Simulation summary

We ran r²SCAN on HSE06 geometries on a zinc–cadmium defect pair ($\mathrm{Zn_{Ga}}$–$\mathrm{Cd_{Ga}}$) in GaN (charge 0, spin 1, about C1 symmetry, nucleus: Cd with 4 N at 2.12 to 2.23 Å, part of the defect, 2.17 Å from the atom with the most spin) and found that its net spin on the atom (in its Voronoi cell) is 0.063 electrons.
We ran r²SCAN on r²SCAN+rVV10 geometries on hexagonal WS$_{2}$ (2H, P63/mmc) with 6.25% Cl occupancy of the S site (2.3×10²¹ Cl atoms/cm³) (bulk layered crystal, periodic array of neutral dopants, at the undoped r2SCAN+rVV10 lattice, site symmetry 3m, no spin-orbit coupling) (remark: the same calculation in HSE06 missed its lab check; another form is close in energy, and other methods may prefer it; the sampled k-points may miss some valleys) and found that its optical effective mass (undoped host with as many electrons in jellium) is 0.640 m_e and its unscreened plasma energy (undoped host with as many electrons in jellium) is 2.23 eV.
When the recoil ejection of HfF from the surface of hydroxylated monoclinic HfO2(001), with 7.6 bridging OH per nm², then modified (OH replaced by F: 5.7 per nm²) (kick along the outward normal to the group HfF as a whole with ligands that it shared with its neighbours, which has 4 Hf-O, 1 Hf-F and 1 F-Hf bonds to the surface and whose Hf lies 1.16 Å below the highest atom, 1.06 nm² cell at 0 K) is calculated with HSE06 on r²SCAN geometries (remark: not checked against measurements), the frozen-atom removal energy (to take neutral HfF far away with every atom frozen) is 20.48 eV.
When the gas-phase ligand exchange Ta(N(CH3)2)5 + Si2H6 → TaH(N(CH3)2)4 + CH3N(CH3)SiH2SiH3 is calculated with ωB97M-V//ωB97X-D3(BJ) (remark: not checked against measurements), the reaction enthalpy at 298 K is 24.3 kJ/mol, the Gibbs energy of reaction at 100 °C and 1 bar is 5.9 kJ/mol, the Gibbs energy of reaction at 200 °C and 1 bar is 2.0 kJ/mol, the Gibbs energy of reaction at 300 °C and 1 bar is -1.8 kJ/mol and the Gibbs energy of reaction at 400 °C and 1 bar is -5.5 kJ/mol.
We ran PBEsol ΔSCF on r²SCAN+rVV10 geometries on an N atom (in FN; bonded to F, and to Si and Ge of the surface) of reacted NF3 (split into FN (on Ge and Si), F (on Si) and F (on Ge)) on clean Si$_{0.5}$Ge$_{0.5}$(100)-p(2×2) with buckled dimers (coverage 0.82 per nm²) (remark: not checked against measurements; one random arrangement of the alloy; other products may be lower; less sure, as electrons probably drifted into a level that the hole pulls down) and found that its core-level N 1s binding-energy shift (relative to N bonded to 3 F in gaseous NF3) is -10.38 eV.
When a C atom (in C4H12N2Ti; bonded to 3 H and N; C-N 1.44 Å; one of 3 alike) of the adsorbed product of the step Ti(NMe2)3* → Ti(NMe2)2* + NMe2* (earlier: Ti(NMe2)4 dissociates at its bond to NMe2) on bare Cu(111) (coverage 1.14 per nm²) is calculated with r²SCAN on r²SCAN+rVV10 geometries (remark: the product may have lower forms), the Bader charge of C (ground state) is 0.35 e, the Bader charge of C (with the core hole, counting its charge) is -0.75 e, the adsorbate's gain of Bader electrons with the core hole (which overstates the charge transfer) is 0.71 and the range of the initial-state C 1s shifts over the like atoms (highest less lowest) is 0.23 eV.
We ran RPBE//rev-vdW-DF2 on fluorine loss from adsorbed SiF$_{2}$N(CH$_{3}$)$_{2}$ (SiF$_{2}$N(CH$_{3}$)$_{2}$* → SiFN(CH$_{3}$)$_{2}$* + F*) on the Si/Ti-terminated C54-TiSi$_{2}$(131) slab with bulk axes a < b < c and found that its activation barrier from the adsorbed reactant is 0.04 eV.
We ran rev-vdW-DF2 on the reaction Zr(CH3)Cp2* → ZrCp2* + CH3* on Al-terminated D023-ZrAl3(110) (remark: this method puts whole depositions too far uphill) and found that its reaction energy (each species adsorbed separately) is -0.02 eV.
When the second transition state in the aqueous cleavage of the Si-N bond of Si(OSiH3)(NH2)2-NHSiH3 (a cluster model of silicon oxynitride) by OH⁻ with N(CH3)4⁺ (3 further explicit waters, etchant at 1 mol/L, its parts already together, associative path; at this point: H transfer) is calculated with ωB97M-V/SMD//B3LYP-D4, the Si-N Wiberg bond order (bond to the leaving group) is 0.47, the intrinsic atomic orbital charge on the central Si is 1.73 e and the intrinsic atomic orbital charge on the leaving N is -1.04 e.
When the reaction O-H* + ZrCp(NMe2)3 → O-Zr(NMe2)3* + CpH (first ligand exchange) on α-cristobalite SiO$_{2}$(101) with a single-silanol surface concentration of 4.9 × 10¹⁴ cm⁻² (1.63 nm² cell) is calculated with HSE06-D3(BJ)//r²SCAN+rVV10 with a ωB97M-V cluster correction (remark: r2SCAN+rVV10 missed its lab check on barriers; a barrierless path may exist; a higher saddle may lie on the way), the activation barrier (from the adsorbed state) is 1.03 eV and the transition-state energy (relative to the separated reactants) is -0.08 eV.
When B diffusion along the Σ5 (001) twist grain boundary in bcc W is calculated with DFT-PBEsol (remark: the same calculation in r2SCAN missed its lab check), the activation energy including any defect formation (along [310]) is 2.11 eV, the activation energy including any defect formation (along [-130]) is 2.10 eV, the activation energy in the easiest direction minus the bulk's is 0.50 eV and the activation energy in the easiest direction minus the bulk's, plus the segregation energy is -3.82 eV.
We ran DFT-r2SCAN on substitutional hydrogen on an oxygen site, H_O, in amorphous indium silicon zinc oxide (In:Si:Zn = 3:1:2) (charge +1, with H bonded to In at 1.73 Å, and 2.48 Å from the nearest O) (remark: a learned potential made the glass; this method's wavenumbers just missed their lab check) and found that its highest harmonic wavenumber of H is 1807 cm-1 and its Bader charge of H is -0.37 e.